## ScAgP2O7 (P2_1/c)
r2SCAN shifted to the HSE06 gap results
refractive index in the long-wavelength limit: 1.71
high-frequency dielectric constant ε_∞: 2.91
RI at 589 nm: 1.72
birefringence in the long-wavelength limit: 0.019
birefringence at 589 nm: 0.020
Abbe's number: 57

## CaIn2As2O7 (R32)
r2SCAN shifted to the HSE06 gap results
refractive index in the long-wavelength limit: 1.80
high-frequency dielectric constant ε_∞: 3.24
RI at 589 nm: 1.84
birefringence in the long-wavelength limit: 0.082
birefringence at 589 nm: 0.091
Abbe's number: 25

## LiPuF4 (I41/a)
r2SCAN shifted to the HSE06 gap results
refractive index in the long-wavelength limit: 1.55
high-frequency dielectric constant ε_∞: 2.39
RI at 589 nm: 1.56
birefringence in the long-wavelength limit: 0.029
birefringence at 589 nm: 0.030
Abbe's number: 74

## AlZnAsS (R3m)
r2SCAN shifted to the HSE06 gap results
refractive index in the long-wavelength limit: 2.56
high-frequency dielectric constant ε_∞: 6.53
RI at 589 nm: 2.72
birefringence in the long-wavelength limit: 0.004
birefringence at 589 nm: 0.004
photon energy hν at the 1 per micron onset of direct absorption: 2.86 eV

## Sr3GeS4 (Pmn21)
r2SCAN+rVV10 shifted to the HSE06 gap results
refractive index in the long-wavelength limit: 2.32
high-frequency dielectric constant ε_∞: 5.38
RI at 589 nm: 2.48
birefringence in the long-wavelength limit: 0.046
birefringence at 589 nm: 0.043
Abbe's number: 9.1

## GaNiDy3S7 (P6_3)
r2SCAN shifted to the HSE06 gap results
refractive index in the long-wavelength limit: 2.50
high-frequency dielectric constant ε_∞: 6.25
RI at 589 nm: 2.63
birefringence in the long-wavelength limit: 0.046
birefringence at 589 nm: 0.075
Abbe's number: 13

## InRbCs2Cl4 (P2/m)
r2SCAN+rVV10 shifted to the HSE06 gap results
refractive index in the long-wavelength limit: 1.72
high-frequency dielectric constant ε_∞: 2.95
RI at 589 nm: 1.76
birefringence in the long-wavelength limit: 0.004
birefringence at 589 nm: 0.004
Abbe's number: 24

## K2CdMnCl6 (Fm-3m)
r2SCAN+U+rVV10 shifted to the HSE06 gap results
refractive index in the long-wavelength limit: 1.74
high-frequency dielectric constant ε_∞: 3.04
RI at 589 nm: 1.78
Abbe's number: 32
photon energy hν at the 1 per micron onset of direct absorption: 4.59 eV
calculated onset energy in excess of the band gap E_g: 1.22 eV